AlZr4S8 (R-3m), (0001) surface by the study of adsorption in HSE06 (starting from r²SCAN's structures) => adsorption energy E_ads of H at the HSE06 level -0.76 eV
epsilon1-copper germanide (001) (Pmmn) by the study of adsorption in HSE06 (starting from r²SCAN's structures) => adsorption energy E_ads of H at the HSE06 level -0.21 eV, adsorption energy E_ads of S at the HSE06 level -0.54 eV, HSE06 adsorption energy of H relative to that of S 0.33 eV
tetragonal Pt₄Ni₂Si₃ (103) (I4/mmm) by the study of adsorption in HSE06 (starting from r²SCAN's structures) => adsorption energy E_ads of H at the HSE06 level -0.06 eV, adsorption energy E_ads of S at the HSE06 level -0.59 eV, HSE06 adsorption energy of H relative to that of S 0.53 eV
SeO2 (P42/mbc), (100) surface, slab: large by the study of adsorption in HSE06 (starting from r²SCAN+rVV10's structures) => adsorption energy E_ads of H at the HSE06 level -0.37 eV
orthorhombic LiSi₂P₃ (100) (Cmc2₁), slab: large by the study of adsorption in HSE06 (starting from r²SCAN's structures) (remark: at this coverage) => adsorption energy E_ads of H at the HSE06 level 0.35 eV
trigonal Ir₇N₂ (0001) (P3̄m1) by the study of adsorption in HSE06 (starting from r²SCAN+rVV10's structures) => adsorption energy E_ads of H at the HSE06 level -1.33 eV
tetragonal ZIS (ZnIn₂S₄) (I4̄), (110)-oriented surface by the study of adsorption in HSE06 (starting from r²SCAN+rVV10's structures) => adsorption energy E_ads of H at the HSE06 level 0.48 eV
tetragonal AgYSb₂ (112) (P4/nmm) by the study of adsorption in HSE06 (starting from r²SCAN's structures) => adsorption energy E_ads of H at the HSE06 level 0.00 eV, CO adsorption energy (HSE06) -0.58 eV, HSE06-calculated ΔE_H* − ΔE_CO* 0.58 eV
rhombohedral Pt₂Hf₃C₂ (0001) (R3̄m) by the study of adsorption in HSE06 (starting from r²SCAN's structures) => adsorption energy E_ads of H at the HSE06 level -0.37 eV
tetragonal nickel monoboride (NiB) (I4₁/amd), (110)-oriented surface by the study of adsorption in HSE06 (starting from r²SCAN's structures) => adsorption energy E_ads of H at the HSE06 level -0.41 eV, CO adsorption energy (HSE06) -1.15 eV, HSE06-calculated ΔE_H* − ΔE_CO* 0.74 eV
Y4MnS7 (Cm), (31-1) surface by the study of adsorption in HSE06 (starting from r²SCAN's structures) (remark: on one of two sides that nearly tie) => adsorption energy E_ads of H at the HSE06 level 1.18 eV
orthorhombic AlW₂B₂ (001) (Pmmn) by the study of adsorption in HSE06 (starting from r²SCAN's structures) => adsorption energy E_ads of H at the HSE06 level -0.93 eV
hexagonal Ag₅Cu (0001) (P6̄2m) by the study of adsorption in HSE06 (starting from r²SCAN's structures) => adsorption energy E_ads of H at the HSE06 level -0.01 eV, CO adsorption energy (HSE06) -0.63 eV, HSE06-calculated ΔE_H* − ΔE_CO* 0.61 eV
tetragonal NiCuTe (001) (P4/nmm) by the study of adsorption in HSE06 (starting from r²SCAN's structures) => adsorption energy E_ads of H at the HSE06 level 0.81 eV, CO adsorption energy (HSE06) -0.65 eV, HSE06-calculated ΔE_H* − ΔE_CO* 1.45 eV
orthorhombic Ga₇Ru₈Ta₂Ge (001) (Amm2) by the study of adsorption in HSE06 (starting from r²SCAN's structures) (remark: on one of two sides that nearly tie) => adsorption energy E_ads of H at the HSE06 level -0.52 eV, CO adsorption energy (HSE06) -0.20 eV, HSE06-calculated ΔE_H* − ΔE_CO* -0.32 eV
orthorhombic iridium monosilicide (011) by the study of adsorption in HSE06 (starting from r²SCAN's structures) => adsorption energy E_ads of H at the HSE06 level -0.61 eV, CO adsorption energy (HSE06) -1.41 eV, HSE06-calculated ΔE_H* − ΔE_CO* 0.81 eV
Hf2CuGe2PS (P4/nmm), (001) surface by the study of adsorption in HSE06 (starting from r²SCAN's structures) => adsorption energy E_ads of H at the HSE06 level 0.85 eV, CO adsorption energy (HSE06) -0.41 eV, HSE06-calculated ΔE_H* − ΔE_CO* 1.26 eV
orthorhombic ReW₃Si₈ (021) (Cmmm) by the study of adsorption in HSE06 (starting from r²SCAN's structures) => adsorption energy E_ads of H at the HSE06 level -0.68 eV, adsorption energy E_ads of Cl at the HSE06 level -0.96 eV, HSE06 adsorption energy of H relative to that of Cl 0.28 eV
orthorhombic PbInPdCa (010) (Cmc2₁) by the study of adsorption in HSE06 (starting from r²SCAN's structures) => adsorption energy E_ads of H at the HSE06 level -0.04 eV, CO adsorption energy (HSE06) -0.47 eV, HSE06-calculated ΔE_H* − ΔE_CO* 0.42 eV
Ni3In2Sb (P3m1), (0001) surface by the study of adsorption in HSE06 (starting from r²SCAN's structures) => adsorption energy E_ads of H at the HSE06 level -0.47 eV, adsorption energy E_ads of S at the HSE06 level -0.76 eV, HSE06 adsorption energy of H relative to that of S 0.30 eV
orthorhombic Al₂Cu₃Ca (010) (Cmmm) by the study of adsorption in HSE06 (starting from r²SCAN's structures) => adsorption energy E_ads of H at the HSE06 level -0.75 eV, adsorption energy E_ads of N at the HSE06 level -0.86 eV, HSE06 adsorption energy of H relative to that of N 0.12 eV
hexagonal Nb₄ZnS₈ (0001) (P6₃/mmc) by the study of adsorption in HSE06 (starting from r²SCAN's structures) => adsorption energy E_ads of H at the HSE06 level -0.42 eV
orthorhombic copper tantalum nitride (CuTaN₂) (Pna2₁), (100)-oriented surface, slab: large by the study of adsorption in HSE06 (starting from r²SCAN's structures) => adsorption energy E_ads of H at the HSE06 level -0.59 eV
Nb5N6 (C2/m), (131) surface by the study of adsorption in HSE06 (starting from r²SCAN's structures) => adsorption energy E_ads of H at the HSE06 level -0.17 eV
orthorhombic MoCs₃O₅ (011) (Ibam) by the study of adsorption in HSE06 (starting from r²SCAN's structures) => adsorption energy E_ads of H at the HSE06 level -2.80 eV
BaUSiO6 (P42/m), (112) surface by the study of adsorption in HSE06 (starting from r²SCAN's structures) => adsorption energy E_ads of H at the HSE06 level -0.37 eV
rhombohedral GaZn₃Ni₅As (0001) (R3m) by the study of adsorption in HSE06 (starting from r²SCAN+rVV10's structures) (remark: on one of two sides that nearly tie) => adsorption energy E_ads of H at the HSE06 level -0.44 eV
triclinic Cs₈Mo₃O₁₆As (100) (P1̄) by the study of adsorption in HSE06 (starting from r²SCAN's structures) => adsorption energy E_ads of H at the HSE06 level -2.67 eV
orthorhombic VRb₂Se₃ (111) (Fmmm) by the study of adsorption in HSE06 (starting from r²SCAN+rVV10's structures) => adsorption energy E_ads of H at the HSE06 level 0.01 eV
tetragonal Ti₂ON (100) (I4₁/amd) by the study of adsorption in HSE06 (starting from r²SCAN's structures) => adsorption energy E_ads of H at the HSE06 level -0.27 eV
MoAlSi (C2), (20-1) surface by the study of adsorption in HSE06 (starting from r²SCAN's structures) => adsorption energy E_ads of H at the HSE06 level -0.47 eV, adsorption energy E_ads of N at the HSE06 level -1.19 eV, HSE06 adsorption energy of H relative to that of N 0.71 eV
cubic platinum pernitride (PtN₂) (Pa3̄), (100)-oriented surface by the study of adsorption in HSE06 (starting from r²SCAN's structures) (remark: at this coverage) => adsorption energy E_ads of H at the HSE06 level 0.40 eV